Calculated properties

## gas-phase dissociative ionization e⁻ + RhCp(CO)(N2) → Rh(CO)(N2)⁺ + Cp + 2 e⁻
ωB97M-V//ωB97X-D3(BJ) results
remark: not checked against measurements
thermodynamic threshold energy at 0 K: 10.58 eV